Simulation summary

Q: What does LAK on r2SCAN geometries give for an O atom (bonded to 2 Ga and 1 Zn at 1.81 to 2.02 Å) in amorphous InGaZnO4 of low density (5.53 g/cm³) (defect-free, quenched sample 5) (remark: such values missed their lab check; a learned potential made the glass)?
A: The quadrupole coupling C_Q of ¹⁷O is 4.21 MHz.

Q: What does ωB97M-V//ωB97X-D3(BJ) give for the gas-phase dissociative ionization e⁻ + AlH2(OtBu) → AlH(OtBu) + H⁺ + 2 e⁻ (remark: not checked against measurements)?
A: The thermochemical threshold energy at 0 K is 17.10 eV.

Q: What does ωB97M-V//r2SCAN+rVV10 give for Ru(EtCp)2 adsorbed on a free monolayer of MoS2 (adsorbed as the whole molecule, 0.72 per square nanometre) (remark: not checked against measurements)?
A: The adsorption energy (negative if bound) is -0.87 eV.

Q: What does rev-vdW-DF2 give for the reaction Si2H6* → 2 SiH3* on Si-terminated C54-TiSi2(111) precovered with 8.8 Si per nm² (1.36 nm² of surface per periodic cell) (remark: this method missed its lab check on clean surfaces' barriers)?
A: The activation barrier from the adsorbed reactant is 0.90 eV, the reverse activation barrier from the separately adsorbed products is 1.77 eV and the energy of the transition state relative to the gas-phase reactant is 0.54 eV.